| crystal | symmetry | theory | result | experiment |
|---|---|---|---|---|
| MgCrO4 | Cmcm | SCAN | formation energy -2.30 eV per atom | MgCrO4 (phase not stated): formation enthalpy -318.3 kcal/mol |
| ordered AlP0.8As0.2 | I-4m2, no. 119 | PET-OMAD-S (machine-learned potential) | K0 80 GPa | - |
| HfPd2Ag | P4/mmm, no. 123 | PET-OMat-S (machine-learned potential) | formation energy -0.45 eV per atom | - |
| ordered Cd0.5Hg0.5S | R3m, no. 160 | Stillinger-Weber (force field) | average volume per atom 25.0 Å³ per atom | - |